Simulation summary

AgAuZn2 (space group P4/mmm) by DFT-r2SCAN -> field gradient Vzz (Au) 7.10 ×10²¹ V/m², field gradient's asymmetry (Au) 0.00, quadrupole coupling size (Au) 93.9 MHz, highest NQR line (Au) 46.9 MHz
MgZrAu2Ga2 (space group P-6m2) by DFT-r2SCAN -> field gradient Vzz (Au) 30.0 ×10²¹ V/m², field gradient's asymmetry (Au) 0.00, quadrupole coupling size (Au) 397 MHz, highest NQR line (Au) 198 MHz
Y2ZrIr3 (space group P63/mmc) by DFT-r2SCAN -> field gradient Vzz (Ir) 26.9 ×10²¹ V/m², field gradient's asymmetry (Ir) 0.08, quadrupole coupling size (Ir) 531 MHz, highest NQR line (Ir) 266 MHz
RhPt2Ge3 (space group R-3c) by DFT-r2SCAN -> field gradient Vzz (Pt) -20.4 ×10²¹ V/m², field gradient's asymmetry (Pt) 0.00
HgGeAsBr (space group P3m1) by r²SCAN+rVV10 -> field gradient Vzz (Hg) -30.7 ×10²¹ V/m², field gradient's asymmetry (Hg) 0.00, quadrupole coupling size (Hg) 287 MHz, highest NQR line (Hg) 144 MHz
Ca8Ir2Ag (space group Cm) by DFT-r2SCAN -> field gradient Vzz (Ir) -8.10 ×10²¹ V/m², field gradient's asymmetry (Ir) 0.17, quadrupole coupling size (Ir) 160 MHz, highest NQR line (Ir) 80.3 MHz
BaOs4Sb12 (space group Im-3) by DFT-r2SCAN -> field gradient Vzz (Os) 11.5 ×10²¹ V/m², field gradient's asymmetry (Os) 0.00, quadrupole coupling size (Os) 238 MHz, highest NQR line (Os) 119 MHz
Fr2Hg2F7 (space group C2/m) by DFT-r2SCAN -> field gradient Vzz (Hg) -22.6 ×10²¹ V/m², field gradient's asymmetry (Hg) 0.07, quadrupole coupling size (Hg) 211 MHz, highest NQR line (Hg) 106 MHz
Sc8PtZn2 (space group C2/m) by DFT-r2SCAN -> field gradient Vzz (Pt) -14.6 ×10²¹ V/m², field gradient's asymmetry (Pt) 0.16
La8RhPt2 (space group C2/m) by DFT-r2SCAN -> field gradient Vzz (Pt) 21.5 ×10²¹ V/m², field gradient's asymmetry (Pt) 0.41
Cs2NiIrO6 (space group P-3m1) by r²SCAN+U -> field gradient Vzz (Ir) -9.09 ×10²¹ V/m², field gradient's asymmetry (Ir) 0.00, quadrupole coupling size (Ir) 179 MHz, highest NQR line (Ir) 89.6 MHz
Ba8PtAu2In (space group P2/m) by DFT-r2SCAN -> field gradient Vzz (In) 8.08 ×10²¹ V/m², field gradient's asymmetry (In) 0.66, quadrupole coupling size (In) 151 MHz
BaIr2 (space group P6/mmm) by DFT-r2SCAN -> field gradient Vzz (Ir) 16.2 ×10²¹ V/m², field gradient's asymmetry (Ir) 0.67
Er3Pt2Ga9 (space group Immm) by DFT-r2SCAN -> field gradient Vzz (Pt) -1.38 ×10²¹ V/m², field gradient's asymmetry (Pt) 0.39
YIrAl4 (space group Cmcm) by DFT-r2SCAN -> field gradient Vzz (Ir) 11.8 ×10²¹ V/m², field gradient's asymmetry (Ir) 0.45, quadrupole coupling size (Ir) 233 MHz, highest NQR line (Ir) 120 MHz
RhIr2 (space group P-3m1) by DFT-r2SCAN -> field gradient Vzz (Rh) -0.64 ×10²¹ V/m², field gradient Vzz (Ir) 1.79 ×10²¹ V/m², field gradient's asymmetry (Ir) 0.00, quadrupole coupling size (Ir) 35.4 MHz, highest NQR line (Ir) 17.7 MHz
Y2CoAuAl4 (space group Amm2) by DFT-r2SCAN -> field gradient Vzz (Au) 15.4 ×10²¹ V/m², field gradient's asymmetry (Au) 0.30
TiRh4Ir (space group Cmmm) by DFT-r2SCAN -> field gradient Vzz (Ir) -10.8 ×10²¹ V/m², field gradient's asymmetry (Ir) 0.43
Ir2In3 (space group P-3m1) by DFT-r2SCAN -> field gradient Vzz (Ir) -2.90 ×10²¹ V/m², field gradient's asymmetry (Ir) 0.00, quadrupole coupling size (Ir) 57.3 MHz, highest NQR line (Ir) 28.7 MHz
Hg2NiTeO6 (space group R-3) by r²SCAN+U -> field gradient Vzz (Hg) 33.9 ×10²¹ V/m², field gradient's asymmetry (Hg) 0.00, quadrupole coupling size (Hg) 318 MHz, highest NQR line (Hg) 159 MHz
Mg2IrZn6 (space group P42/mnm) by DFT-r2SCAN -> field gradient Vzz (Ir) -3.37 ×10²¹ V/m², field gradient's asymmetry (Ir) 0.66
Hf4MnIr2 (space group R-3m) by DFT-r2SCAN -> field gradient Vzz (Ir) -0.67 ×10²¹ V/m², field gradient's asymmetry (Ir) 0.00
Sr3Au2Sn7 (space group P2/m) by DFT-r2SCAN -> field gradient Vzz (Au) -2.75 ×10²¹ V/m², field gradient's asymmetry (Au) 0.40, quadrupole coupling size (Au) 36.4 MHz, highest NQR line (Au) 18.7 MHz
Ba4AgP (space group P4/mmm) by DFT-r2SCAN -> field gradient Vzz (P) -0.45 ×10²¹ V/m², field gradient's asymmetry (P) 0.00
CaPtAu2 (space group P4/mmm) by DFT-r2SCAN -> field gradient Vzz (Pt) -8.29 ×10²¹ V/m², field gradient's asymmetry (Pt) 0.00, field gradient Vzz (Au) 17.1 ×10²¹ V/m², field gradient's asymmetry (Au) 0.88, quadrupole coupling size (Au) 226 MHz, highest NQR line (Au) 127 MHz
SrLaAuTe3 (space group Pnma) by r²SCAN+rVV10 -> field gradient Vzz (Au) 41.6 ×10²¹ V/m², field gradient's asymmetry (Au) 0.13, quadrupole coupling size (Au) 550 MHz, highest NQR line (Au) 276 MHz
La2PdPt6B (space group R-3m) by DFT-r2SCAN -> field gradient Vzz (Pt) -27.7 ×10²¹ V/m², field gradient's asymmetry (Pt) 0.44, field gradient Vzz (B) -0.14 ×10²¹ V/m²
ZnMn3O10 (space group P-1) by r²SCAN+U+rVV10 -> field gradient Vzz (Zn) 13.7 ×10²¹ V/m², field gradient's asymmetry (Zn) 0.04, quadrupole coupling size (Zn) 40.5 MHz, highest NQR line (Zn) 12.1 MHz
Y2IrAl7Ge4 (space group P-421m) by DFT-r2SCAN -> field gradient Vzz (Ir) 15.1 ×10²¹ V/m², field gradient's asymmetry (Ir) 0.00, quadrupole coupling size (Ir) 298 MHz, highest NQR line (Ir) 149 MHz
TbPt2Si2 (space group I4/mmm) by DFT-r2SCAN -> field gradient Vzz (Pt) -3.78 ×10²¹ V/m², field gradient's asymmetry (Pt) 0.00, field gradient Vzz (Si) 0.29 ×10²¹ V/m²
CrNi5Pt6 (space group Immm) by DFT-r2SCAN -> field gradient Vzz (Cr) -0.51 ×10²¹ V/m², quadrupole coupling size (Cr) 1.86 MHz, highest NQR line (Cr) 0.934 MHz
Hg3(PO4)Cl (space group P213) by DFT-r2SCAN -> field gradient Vzz (Hg) -25.6 ×10²¹ V/m², field gradient's asymmetry (Hg) 0.53, quadrupole coupling size (Hg) 239 MHz, highest NQR line (Hg) 125 MHz